Simulation summary

- TiTaFeIr [#216]: r2SCAN net magnetization 0.32 T, spin polarization at EF 60 %
- KLiPuCl₅ [#15]: r2SCAN+rVV10 net magnetization 0.25 T
- LaAmN₂ [#166]: r2SCAN net magnetization 1.03 T, spin polarization at EF 89 %
- Th3Am2O9 [I-4m2]: r2SCAN net magnetization 0.65 T